Calculated properties

When an O vacancy with added NH near the interface of amorphous SiO2 on amorphous InGaZnO4 (3.3 Å into the amorphous InGaZnO4 from interface 1) is calculated with HSE06 (remark: one site in one model; a metastable level; the glass itself may hold the carrier; the passivant doesn't stay bonded at the defect; includes a wider rearrangement of the stack; an unsure charge correction; its depth differs with its charge; this method missed its lab check), the thermodynamic transition level ε(+4/+3) relative to the valence band maximum of amorphous InGaZnO4 is 1.90 eV.